Computed values

Within r²SCAN + spin-orbit coupling, Ti2Mn2IrPtAl2 [P-4m2, #115] is found to have a local orbital moment on Ir for spin quantisation along the a axis of 0.007 Bohr magnetons. Within DFT-r2SCAN, TlNi2SbO6 [R3] is found to have a Curie point T_c of 116 K, a MFA critical temperature T_c of 177 K, a Curie–Weiss temperature of -186 K and a magnon bandwidth of 47 meV. Within DFT-r2SCAN, CaPdP [P-6m2, #187] is found to have a visible light transmission (VLT) through a 10 nm film of 40 %. MgVP2O7 [P-1, #2] was studied in r²SCAN + spin-orbit coupling, where its magnetic anisotropy energy density equals 0.016 MJ/m³ and its magnetocrystalline anisotropy (MCA) equals 0.012 meV per magnetic atom. Within r²SCAN with hybrid band edges, amorphous Nb2Si2O9 on InGaSb2 (remark: a learned potential made the glass; this method failed its lab check) is found to have a ΔE_c (barrier for electrons) of 1.816 eV. Within r²SCAN + spin-orbit coupling, FeCo2ZnC [C2/m, #12] is found to have a magnetic anisotropy energy density of 0.23 MJ/m³ and a magnetocrystalline anisotropy (MCA) of 0.026 meV per magnetic atom. Within DFT-r2SCAN, SrFe2In3 [Cmcm, #63] is found to have a ⟨V_Bader⟩(Sr) of 22.0 Å^3, a ⟨V_Bader⟩(Fe) of 17.4 Å^3 and a ⟨V_Bader⟩(In) of 26.7 Å^3. A neutral vacancy on the Sb sublattice (VSb) in Ge2Sb2Se5 [P-3m1, #164] (Sb-rich) was studied in r²SCAN+rVV10 (remark: ends as Ge on Sb's site beside a vacancy of Ge), where its E_f equals -0.1 eV. The 189Os Mössbauer effect in Ba4Os6O18Cl [I23, #197] was studied in DFT-r2SCAN, where its quadrupole coupling eQV_zz at the Os site equals 7.81 mm/s, its principal EFG component V_zz at the Os site equals 11.0 ×10²¹ V/m² and its EFG asymmetry parameter η at the Os site equals 0.10. A Zn substitutional (ZnC) in diamond (C) was studied in DFT-HSE06 (remark: further charges may be stable), where its E(+/0) - E_VBM equals 1.05 eV, its donor ionization energy (+/0) equals 4.26 eV, its acceptor ionization energy (0/-) equals 1.96 eV, its E_CBM - E(0/-) equals 3.34 eV, its E(-/2-) - E_VBM equals 3.07 eV and its E_CBM - E(-/2-) equals 2.23 eV. A neutral vacancy on the Ti sublattice (VTi) in ordered Zr0.75Ti0.25N [R-3m, #166] (Ti-rich) was studied in DFT-r2SCAN (remark: ends as Zr on Ti's site beside a vacancy of Zr), where its change in total magnetic moment equals 0.0 Bohr magnetons. Within DFT-r2SCAN, CrFeRuGa [Imm2, #44] is found to have a shortest Fe–Ru distance of 2.62 Å. Zn4MnTe4Se [I-4, #82] was studied in r²SCAN+rVV10, where its √⟨u_c²⟩ of Zn at 298 K equals 0.123 Å, its u_rms,⊥c(Zn, 298 K) equals 0.124 Å, its √⟨u_c²⟩ of Mn at 298 K equals 0.126 Å, its u_rms,⊥c(Mn, 298 K) equals 0.125 Å, its √⟨u_c²⟩ of Te at 298 K equals 0.108 Å and its u_rms,⊥c(Te, 298 K) equals 0.109 Å. Within DFT-r2SCAN, LiPb(CO3)2 [R-3, #148] is found to have a shortest C–O distance of 1.28 Å, a shortest Li–O distance of 2.13 Å and a shortest Pb–O distance of 2.42 Å. Si on Al's site in CH10AlFN2O6P2 [Cmcm] was studied in r²SCAN+rVV10 with HSE06 band edges, where its zero-phonon line for hole capture in charge state 0 equals 6.13 eV, its relaxation energy E_rel (hole capture, initial charge 0) equals 3.40 eV, its mean phonon energy E_ph for capture of a hole by the 0 charge state equals 82 meV, its lower bound to the Huang-Rhys S factor for hole capture at a centre in charge state 0 equals 41.4, its classical NMP hole-capture barrier (initial charge state 0) equals 0.55 eV and its luminescence peak if a centre of charge 0 captures a hole radiatively equals 2.73 eV. Within DFT-r2SCAN, Cs2LiLa(BO3)2 [Pbcm, #57] (at 300 K) is found to have a percentage share of four-phonon interactions in the scattering of heat-conducting phonons of 14 and a coherence contribution to lattice thermal conductivity in percent of 29. NbFeB2 [Pnma, #62] was studied in r²SCAN + spin-orbit coupling, where its local orbital moment on Fe for spin quantisation along the a axis equals 0.049 Bohr magnetons. Si on Mg's site in Mg2SiO4 [P-3m1] (site 3f at 0.5 0 0.5, in the growth that favours it most) was studied in r²SCAN with HSE06 band edges, where its formation energy in the +2 charge state with the Fermi level at the valence band maximum equals -5.48 eV and its formation energy in the 0 charge state with the Fermi level at the valence band maximum equals 5.27 eV. The 193Ir Mössbauer effect in TiNiIrGa [F-43m, #216] was studied in DFT-r2SCAN, where its QS(Ir) equals 0.15 mm/s, its principal EFG component V_zz at the Ir site equals 0.99 ×10²¹ V/m² and its EFG asymmetry parameter η at the Ir site equals 0.00. Within r²SCAN + spin-orbit coupling, YMnAl5 [P4/mmm, #123] is found to have an orbital contribution to the Mn magnetic moment with spins oriented along the c axis of 0.021 Bohr magnetons and a local orbital moment on Mn for spin quantisation along the a axis of 0.020 Bohr magnetons. KSn4(PO4)3 [R3c, #161] (at 300 K) was studied in DFT-r2SCAN, where its phonon frequency at 90% of cumulative κ_lat (grain size 100 nm) equals 119 1/cm. V on Y's site in YVO4 [I41/amd] was studied in r²SCAN with HSE06 band edges, where its full width at half maximum of the emission band at 300 K for electron capture at charge +1 equals 0.61 eV. AuSbAs [P213] was studied in DFT-r2SCAN, where its principal EFG component V_zz at the Au site equals -0.03 ×10²¹ V/m². MnNi9Sb2 [P4/mmm] was studied in r²SCAN + spin-orbit coupling, where its orbital contribution to the Mn magnetic moment with spins oriented along the c axis equals 0.014 Bohr magnetons and its local orbital moment on Mn for spin quantisation along the a axis equals 0.016 Bohr magnetons.